r²SCAN on HSE06 geometries predicts that a substitutional scandium impurity at the aluminum site adjacent to a substitutional carbon impurity at the nitrogen site in AlN (charge 0, spin 1/2, about C3v symmetry, nucleus: N with 4 Al at 1.88 to 1.90 Å, 3.16 Å from the atom with the most spin, mean of 6 alike) (remark: in a test radical the isotropic part was over 25% off the all-electron value) has an isotropic ¹⁴N hyperfine coupling a of -0.49 MHz and an axial ¹⁴N hyperfine coupling b (A∥ = a + 2b) of 0.12 MHz. r²SCAN+rVV10 gives a surface Hf atom (bonded to 6 O; 0.8 Å below the adsorbate-free surface's top heavy atom) beside intact adsorbed SiMe2(NMe2)2 on bare (001) surface of monoclinic HfO2 (0.95 nm⁻² coverage) (remark: the surface is metastable, as it has a lower form; a bond of the surface opens) a shortest bond length Hf-O of 2.03 Å and a longest bond length Hf-O of 2.28 Å. r²SCAN+rVV10 predicts that the etch step (*Si)3SiBr + Cl(g) → Si-Cl-Si, with the radical bridging the two atoms whose bond has parted (Cl• breaking the Si-Si back bond) on Si(111) with every top Si atom bearing a single Br (periodic surface cell, 1.15 nm² in area) (remark: this method missed its lab check on barriers; a higher saddle may lie on the way; a lower path may exist; any barrier to the etchant's arrival is left out; semilocal DFT tends to lower or remove radicals' barriers; the saddle covers only a later part of the step; the saddle covers only part of the step) has a reverse barrier (from an intermediate) of 0.17 eV. optB86b-vdW on r²SCAN geometries gives a substitutional molybdenum impurity at the ruthenium site in Ru2Al3 (I4/mmm) (element-rich limits at μi = μi(pure element) or where a vacancy formation energy reaches zero, other compounds neglected) (remark: not checked against measurements) a solution energy (Ru-rich, Mo from bulk Mo) of 1.93 eV and a solution energy (Al-rich, Mo from bulk Mo) of 0.26 eV.